Calculated properties

monoclinic ZrSnTe4 (#10) by r2SCAN+D3(BJ) -> average volume per atom 32.3 Å^3/atom
tetragonal GaAl2N3(100) (#119), 6.3 Å film by hybrid DFT (HSE06) -> ionization potential 6.43 eV
monoclinic Ti2Si3Nb2C7 (#8), W_Nb (site 2 of 2), 1 in 6 by DFT (r2SCAN) -> unit-cell parameter a 5.584 Å, lattice constant b 3.224 Å, unit-cell edge length c 19.06 Å, mean distance between the dopant and its 4 nearest neighbours 2.026 Å, atomic volume change ΔΩ/Ω0 -0.566 %
trirutile ZnTa2O6 by hybrid DFT (HSE06) -> formation energy from the elements -2.67 eV/atom